Simulation summary

Compound	Case	Theory	Remark	Result
isolated neutral Kr–Cd diatomic system	lowest electronic state found, relative to the separate atoms	scalar-relativistic ωB97M-V	not checked against measurements	E_int at R = 0.7 Å 865.7 eV; E_int at R = 0.8 Å 532.3 eV; E_int at R = 0.9 Å 326.8 eV; E_int at R = 1 Å 204.5 eV; E_int at R = 1.1 Å 131.9 eV; E_int at R = 1.2 Å 87.46 eV
isolated neutral S–Pb diatomic system	lowest electronic state found, relative to the separate atoms	scalar-relativistic LDA	not checked against measurements; lacks spin-orbit coupling, which matters here	E_int at R = 1.6 Å 7.068 eV; E_int at R = 1.8 Å -1.245 eV; E_int at R = 2 Å -4.712 eV; E_int at R = 2.2 Å -5.798 eV
an isolated pair of neutral Ag and Pb atoms	lowest electronic state found, relative to the separate atoms	scalar-relativistic LDA	not checked against measurements; lacks spin-orbit coupling, which matters here	E_int at R = 2 Å 1.247 eV; E_int at R = 2.2 Å -1.296 eV; E_int at R = 2.4 Å -2.220 eV
isolated neutral Mg–Ir diatomic system	lowest electronic state found, relative to the separate atoms	scalar-relativistic MP2	not checked against measurements; lacks spin-orbit coupling, which matters here; less sure, as one determinant describes the pair poorly	E_int at R = 1.8 Å 1.787 eV
isolated neutral B–F diatomic system	lowest electronic state found, relative to the separate atoms	scalar-relativistic ωB97M-V	not checked against measurements	E_int at R = 0.6 Å 69.23 eV; E_int at R = 0.7 Å 31.24 eV; E_int at R = 0.8 Å 11.08 eV; E_int at R = 0.9 Å 0.616 eV; E_int at R = 1 Å -4.608 eV; E_int at R = 1.1 Å -7.001 eV
isolated neutral N–Kr diatomic system	lowest electronic state found, relative to the separate atoms	scalar-relativistic LDA	not checked against measurements	E_int at R = 0.9 Å 72.17 eV; E_int at R = 1 Å 43.11 eV; E_int at R = 1.1 Å 25.77 eV; E_int at R = 1.2 Å 15.51 eV; E_int at R = 1.3 Å 9.479 eV; E_int at R = 1.4 Å 5.946 eV
an isolated pair of neutral Li and I atoms	lowest electronic state found, relative to the separate atoms	scalar-relativistic PBE0	not checked against measurements	E_int at R = 0.1 Å 10567.4 eV; E_int at R = 0.125 Å 7308.7 eV; E_int at R = 0.15 Å 5346.5 eV; E_int at R = 0.2 Å 3177.2 eV; E_int at R = 0.25 Å 2020.9 eV; E_int at R = 0.3 Å 1341.3 eV
isolated neutral Nb–Sb diatomic system	lowest electronic state found, relative to the separate atoms	scalar-relativistic MP2	not checked against measurements	E_int at R = 1.6 Å 20.67 eV; E_int at R = 1.8 Å 7.377 eV; E_int at R = 2 Å 0.825 eV; E_int at R = 2.2 Å -1.963 eV; E_int at R = 2.4 Å -2.746 eV
isolated neutral C–Rh diatomic system	lowest electronic state found, relative to the separate atoms	scalar-relativistic ωB97M-V	not checked against measurements	E_int at R = 1 Å 24.52 eV; E_int at R = 1.1 Å 10.34 eV; E_int at R = 1.2 Å 2.290 eV; E_int at R = 1.3 Å -2.184 eV; E_int at R = 1.4 Å -4.502 eV
an isolated pair of neutral Li and Ba atoms	lowest electronic state found, relative to the separate atoms	scalar-relativistic Hartree-Fock	not checked against measurements	E_int at R = 0.1 Å 11105.5 eV; E_int at R = 0.125 Å 7691.6 eV; E_int at R = 0.15 Å 5633.1 eV; E_int at R = 0.2 Å 3329.1 eV; E_int at R = 0.25 Å 2102.0 eV; E_int at R = 0.3 Å 1396.9 eV
an isolated pair of neutral Ca and V atoms	lowest electronic state found, relative to the separate atoms	scalar-relativistic CCSD(T)	not checked against measurements	E_int at R = 0.3 Å 3640.9 eV; E_int at R = 0.35 Å 2466.5 eV; E_int at R = 0.4 Å 1719.2 eV; E_int at R = 0.45 Å 1238.7 eV; E_int at R = 0.5 Å 921.7 eV; E_int at R = 0.6 Å 539.9 eV
an isolated pair of neutral Ar and Rb atoms	lowest electronic state found, relative to the separate atoms	scalar-relativistic LDA	not checked against measurements	E_int at R = 1.1 Å 93.84 eV; E_int at R = 1.2 Å 66.26 eV; E_int at R = 1.3 Å 47.77 eV; E_int at R = 1.4 Å 35.03 eV; E_int at R = 1.5 Å 25.48 eV; E_int at R = 1.6 Å 18.50 eV
isolated neutral Al–Ir diatomic system	lowest electronic state found, relative to the separate atoms	scalar-relativistic LDA	not checked against measurements; lacks spin-orbit coupling, which matters here	E_int at R = 1.5 Å 6.837 eV; E_int at R = 1.6 Å 2.410 eV; E_int at R = 1.8 Å -2.547 eV; E_int at R = 2 Å -4.427 eV
isolated neutral N–Tc diatomic system	lowest electronic state found, relative to the separate atoms	scalar-relativistic r²SCAN	not checked against measurements; r2SCAN's free Tc atom has a configuration that isn't the lowest in CCSD(T)	E_int at R = 0.7 Å 194.9 eV; E_int at R = 0.8 Å 106.1 eV; E_int at R = 0.9 Å 56.80 eV; E_int at R = 1 Å 29.13 eV; E_int at R = 1.1 Å 13.32 eV; E_int at R = 1.2 Å 4.231 eV
an isolated pair of neutral Cl and Ar atoms	lowest electronic state found, relative to the separate atoms	scalar-relativistic ωB97M-V	not checked against measurements	E_int at R = 0.45 Å 985.0 eV; E_int at R = 0.5 Å 742.9 eV; E_int at R = 0.6 Å 455.9 eV; E_int at R = 0.7 Å 301.6 eV; E_int at R = 0.8 Å 204.3 eV; E_int at R = 0.9 Å 134.1 eV
an isolated pair of neutral Sc and Ga atoms	lowest electronic state found, relative to the separate atoms	scalar-relativistic CCSD(T)	not checked against measurements	E_int at R = 0.5 Å 1166.9 eV; E_int at R = 0.6 Å 623.1 eV; E_int at R = 0.7 Å 363.7 eV; E_int at R = 0.8 Å 228.0 eV; E_int at R = 0.9 Å 148.6 eV; E_int at R = 1 Å 98.26 eV
isolated neutral H–Zn diatomic system	lowest electronic state found, relative to the separate atoms	scalar-relativistic CCSD(T)	not checked against measurements	E_int at R = 0.6 Å 36.33 eV; E_int at R = 0.7 Å 21.63 eV; E_int at R = 0.8 Å 12.89 eV; E_int at R = 0.9 Å 7.442 eV; E_int at R = 1 Å 4.004 eV; E_int at R = 1.1 Å 1.845 eV
isolated neutral S–K diatomic system	lowest electronic state found, relative to the separate atoms	scalar-relativistic r²SCAN	not checked against measurements	E_int at R = 1 Å 83.24 eV; E_int at R = 1.1 Å 53.04 eV; E_int at R = 1.2 Å 34.32 eV; E_int at R = 1.3 Å 22.75 eV; E_int at R = 1.4 Å 15.54 eV; E_int at R = 1.5 Å 10.52 eV
isolated neutral Si–V diatomic system	lowest electronic state found, relative to the separate atoms	scalar-relativistic LDA	not checked against measurements	E_int at R = 0.15 Å 11066.1 eV; E_int at R = 0.2 Å 6324.0 eV; E_int at R = 0.25 Å 4011.7 eV; E_int at R = 0.3 Å 2726.9 eV; E_int at R = 0.35 Å 1854.5 eV; E_int at R = 0.4 Å 1294.6 eV
isolated neutral Xe–Bi diatomic system	lowest electronic state found, relative to the separate atoms	scalar-relativistic MP2	not checked against measurements; lacks spin-orbit coupling, which matters here	E_int at R = 3.25 Å 0.384 eV; E_int at R = 3.5 Å 0.158 eV; E_int at R = 3.75 Å 0.050 eV; E_int at R = 4 Å 0.002 eV
isolated neutral Fe–Ni diatomic system	lowest electronic state found, relative to the separate atoms	scalar-relativistic LDA	not checked against measurements	E_int at R = 1.2 Å 19.47 eV; E_int at R = 1.3 Å 10.09 eV; E_int at R = 1.4 Å 4.309 eV; E_int at R = 1.5 Å 0.619 eV; E_int at R = 1.6 Å -1.581 eV; E_int at R = 1.8 Å -3.509 eV
isolated neutral Ru–Pb diatomic system	lowest electronic state found, relative to the separate atoms	scalar-relativistic PBE0	not checked against measurements	E_int at R = 0.4 Å 8102.7 eV; E_int at R = 0.45 Å 5657.6 eV; E_int at R = 0.5 Å 4068.6 eV; E_int at R = 0.6 Å 2258.4 eV; E_int at R = 0.7 Å 1307.5 eV; E_int at R = 0.8 Å 772.2 eV
isolated neutral Ga–Bi diatomic system	lowest electronic state found, relative to the separate atoms	scalar-relativistic ωB97M-V	not checked against measurements	E_int at R = 0.8 Å 570.8 eV; E_int at R = 0.9 Å 349.7 eV; E_int at R = 1 Å 215.6 eV
isolated neutral He–Ca diatomic system	lowest electronic state found, relative to the separate atoms	scalar-relativistic PBE0	not checked against measurements	E_int at R = 0.6 Å 81.41 eV; E_int at R = 0.7 Å 53.13 eV; E_int at R = 0.8 Å 36.56 eV; E_int at R = 0.9 Å 25.72 eV; E_int at R = 1 Å 18.09 eV; E_int at R = 1.1 Å 12.63 eV